First-principles data

CH3 adsorbed on the Al/Sc-terminated (111) surface of Al3Sc at an acetylacetonate precoverage of 2.5 nm⁻², 2.03 nm² cell, acac: acetylacetonate
functional: r2SCAN+rVV10//rev-vdW-DF2
remark: the same calculation in rev-vdW-DF2 missed its lab check on clean surfaces; the clean surface's cell may differ in width
ΔE_ads relative to the clean surface (positive = weaker adsorption): 0.26 eV

Co(Me-amd)2 adsorbed on Si-terminated CoSi2(111) precovered with 6.1 I per nm², 1.49 nm² cell, Me-amd: N,N'-dimethylacetamidinate
functional: optB88-vdW//rev-vdW-DF2
remark: the same calculation in rev-vdW-DF2 missed its lab check on clean surfaces; an adsorbed state may be short-lived; the search may have missed a lower arrangement of the layer; it binds differently on the clean surface
ΔE_ads relative to the clean surface (positive = weaker adsorption): 2.65 eV

SiH3SiHSiH3 adsorbed on a silicon-terminated NbSi2(10-12) slab precovered with 16.3 fluorine atoms per nm², 1.53 nm² cell
functional: RPBE//rev-vdW-DF2
remark: the same calculation in rev-vdW-DF2 missed its lab check on clean surfaces; the surface itself rearranges; the layer rearranges into a lower form than its reference; an adsorbed state may be short-lived; the layer has a lower arrangement that the search missed; may include a further rebuilding of the surface
ΔE_ads relative to the clean surface (positive = weaker adsorption): 1.30 eV

CH3OH adsorbed on the (111) face of rhodium with an existing adlayer of 1.3 acac/nm², 1.57 nm² cell, acac: acetylacetonate
functional: r2SCAN+rVV10//rev-vdW-DF2
remark: the same calculation in rev-vdW-DF2 missed its lab check on clean surfaces; the slab's lower magnetic state isn't used; the clean surface's cell may differ in width
ΔE_ads relative to the clean surface (positive = weaker adsorption): -0.19 eV

MoOCl3* on CH3-precovered Mo(110), 7.1 CH3 nm⁻², 1.12 nm² cell
functional: optB88-vdW//rev-vdW-DF2
remark: the same calculation in rev-vdW-DF2 missed its lab check on clean surfaces; the layer rearranges into a higher form than its reference, and a lower one may exist; an adsorbed state may be short-lived; it may split as it lands
ΔE_ads relative to the clean surface (positive = weaker adsorption): 2.61 eV

CH2C(CH2)NC adsorbed on Ni-terminated δ-Ni2Si(100) (axes b < a < c) precovered with 8.6 SiCl per nm², 1.05 nm² cell
functional: r2SCAN+rVV10//rev-vdW-DF2
remark: the same calculation in rev-vdW-DF2 missed its lab check on clean surfaces; the layer has a lower arrangement that the search missed; it binds differently on the clean surface
ΔE_ads relative to the clean surface (positive = weaker adsorption): 3.58 eV

HCOO* on Ir(111) with C5H5 preadsorbed at 1.9 nm⁻², 1.61 nm² cell
functional: RPBE//rev-vdW-DF2
remark: the same calculation in rev-vdW-DF2 missed its lab check on clean surfaces; the layer has a lower arrangement that the search missed; the clean surface's cell may differ in width
ΔE_ads relative to the clean surface (positive = weaker adsorption): 0.26 eV

CH3 on Al/Ni-terminated NiAl(110) with 1.2 iPr-amd nm⁻² preadsorbed, 1.64 nm² cell, iPr-amd: N,N'-diisopropylacetamidinate
functional: optB88-vdW//rev-vdW-DF2
remark: the same calculation in rev-vdW-DF2 missed its lab check on clean surfaces; the clean surface's cell may differ in width
ΔE_ads relative to the clean surface (positive = weaker adsorption): 0.07 eV

Ru(CH3)Cp(CO)2 adsorbed on Ru(0001) precovered with 10.1 O per nm², 1.59 nm² cell
functional: r2SCAN+rVV10//rev-vdW-DF2
remark: the same calculation in rev-vdW-DF2 missed its lab check on clean surfaces; it may split as it lands
ΔE_ads relative to the clean surface (positive = weaker adsorption): 1.50 eV

SiH3CH3 adsorbed on Co/Si-terminated CoSi(100) precovered with 6.8 CH3 per nm², 1.17 nm² cell
functional: rev-vdW-DF2
remark: this method missed its lab check on clean surfaces; it may split as it lands
ΔE_ads relative to the clean surface (positive = weaker adsorption): 0.77 eV

SiH3CH3 adsorbed on a silicon-terminated Mo3Si(110) slab precovered with 17.7 fluorine atoms per nm², 1.35 nm² cell
functional: rev-vdW-DF2
remark: this method missed its lab check on clean surfaces; the surface itself rearranges; it binds differently on the clean surface
ΔE_ads relative to the clean surface (positive = weaker adsorption): 1.18 eV

SiCl4 adsorbed on Si-terminated tetragonal MoSi2(112) precovered with 2.4 (CH3)3CN per nm², 1.65 nm² cell
functional: rev-vdW-DF2
remark: this method missed its lab check on clean surfaces; the clean surface's cell may differ in width
ΔE_ads relative to the clean surface (positive = weaker adsorption): 0.00 eV

Al(N(CH3)2)3 adsorbed on Al-terminated RuAl(100) precovered with 6.2 CO per nm², 1.61 nm² cell
functional: rev-vdW-DF2
remark: this method missed its lab check on clean surfaces; an adsorbed state may be short-lived; it binds differently on the clean surface
ΔE_ads relative to the clean surface (positive = weaker adsorption): 2.26 eV